Calculated properties

Formula  Theory  Remark  Result  expt.
LaSe(100) on a Ge2Sb2Te5(0001) substrate  r2SCAN+rVV10  this method failed a lab check: work of separation  work of separation per unit area 0.77 J/m^2  -
AlInP2(112) [zincblende (110)] on an InGaAs2(112) [zincblende (110)] substrate  r2SCAN+rVV10  -  work of separation per unit interface area 1.71 J/m^2; closest approach of atoms across the junction 2.39 Å; interface dipole energy 0.07 eV  -
CaSe(100) on a CsS(011) substrate  r2SCAN+rVV10  -  work of separation per unit area 0.23 J/m^2; d_min (film–substrate) 3.39 Å; interface dipole potential 0.96 eV  -
Ru2Si(001) on a SnO2(110) substrate  r2SCAN+rVV10  this method failed a lab check: work of separation  work of separation per unit area 2.02 J/m^2  -
Pmmn TaNi3(010) on Pm-3m VTc(110)  r2SCAN+rVV10  -  work of separation per unit area 5.19 J/m^2; d_min (film–substrate) 2.33 Å; Φ(TaNi3) − Φ(VTc) -0.10 eV  -
SnWO4(010) on a GaP(110) substrate  r2SCAN+rVV10  -  work of separation per unit area 0.41 J/m^2; d_min (film–substrate) 2.92 Å; interface dipole potential -0.62 eV  -
Mg2Si(110) on an Ag2SiO3(011) substrate  r2SCAN+rVV10  -  work of separation per unit area 2.60 J/m^2; d_min (film–substrate) 1.97 Å; interface dipole potential -0.28 eV  -
LaRhO3(001) on an AlInP2(100) [zincblende (110)] substrate  r2SCAN+rVV10  -  work of separation per unit area 2.65 J/m^2; d_min (film–substrate) 1.81 Å; interface dipole potential -1.26 eV  -
WS2(0001) on an AlF3(0001) substrate  r2SCAN+rVV10  -  work of separation per unit area 0.18 J/m^2; d_min (film–substrate) 3.00 Å; interface dipole potential -0.01 eV  -
Cr(110)/Al-ended Nb2AlC(0001) interface  r2SCAN+rVV10  -  interface separation energy 3.77 J/m^2; Wad (capped at 2γ_metal) 3.77 J/m^2; Young contact angle θY 78 degrees; separation between the metal and substrate slabs 2.15 Å  -
R-3m Sr2NI(10-14) on P-62m SrAs(10-10)  r2SCAN+rVV10  -  work of separation per unit area 0.66 J/m^2; d_min (film–substrate) 2.80 Å; interface dipole potential -0.25 eV  -
ZrB2(11-20) on a triclinic HfZrO4(001) [baddeleyite (001)] substrate  r2SCAN+rVV10  this method failed a lab check: work of separation  work of separation per unit area 2.46 J/m^2  -
BeTe(111)B on a BaSi2O5(100) substrate  r2SCAN+rVV10  -  work of separation per unit area 0.91 J/m^2; d_min (film–substrate) 1.49 Å; interface dipole potential 3.23 eV  -
bilayer La2I5  r2SCAN+rVV10  -  separation energy per unit area 0.22 J/m^2; shear-mode force constant per unit area 15.0 GPa/nm; van der Waals gap (nucleus to nucleus) 1.748 Å  -
Ni(111)/baddeleyite-structured ZrO2(001) interface  r2SCAN+rVV10  this method failed a lab check: a work of adhesion's change between two substrates  interface separation energy 1.64 J/m^2; Wad (capped at 2γ_metal) 1.64 J/m^2; Young contact angle θY 110 degrees  Ni on ZrO2: work of adhesion = 0.9 J/m² (liquid metal)
MgNb2O6(010) on a cubic ZrO2(110) substrate  r2SCAN+rVV10  -  work of separation per unit area 1.86 J/m^2; d_min (film–substrate) 1.88 Å; interface dipole potential 1.90 eV  -
F-43m CdSe(100) on P4/nmm AcOBr(001)  r2SCAN+rVV10  -  work of separation per unit area 0.48 J/m^2; d_min (film–substrate) 3.01 Å; interface dipole potential -0.06 eV  -
CuTe(001) on a TiSi2(010) [Cmcm] substrate  r2SCAN+rVV10  -  work of separation per unit area 1.14 J/m^2; d_min (film–substrate) 2.69 Å; Φ(CuTe) − Φ(TiSi2) 0.80 eV  -
Si2N2O(110) on a La2SiO5(010) substrate  r2SCAN+rVV10  -  work of separation per unit area 1.73 J/m^2; d_min (film–substrate) 1.62 Å; interface dipole potential 1.26 eV  -
Co2Si(100) on a Ni2B(211) substrate  r2SCAN+rVV10  -  work of separation per unit area 5.10 J/m^2; d_min (film–substrate) 1.99 Å; Φ(Co2Si) − Φ(Ni2B) -1.27 eV  -
Pd(001) on BN(0001) (layered boron nitride structure)  r2SCAN+rVV10  this method failed its lab check  interface separation energy 0.66 J/m^2; Wad (capped at 2γ_metal) 0.66 J/m^2; Young contact angle θY 133 degrees  -
P21/c La2SiO5(010) on P-1 Te3SeO8(001)  r2SCAN+rVV10  -  work of separation per unit area 0.75 J/m^2; d_min (film–substrate) 2.16 Å; interface dipole potential 0.21 eV  -
Th(110) on a MgSiN2(010) substrate  r2SCAN+rVV10  this method failed a lab check: work of separation  work of separation per unit area 2.11 J/m^2  -
Os(0001)/corundum-structured Al2O3(11−20) interface  r2SCAN+rVV10  this method failed a lab check: a work of adhesion's change between two substrates  interface separation energy 1.62 J/m^2; Wad (capped at 2γ_metal) 1.62 J/m^2; Young contact angle θY 124 degrees  -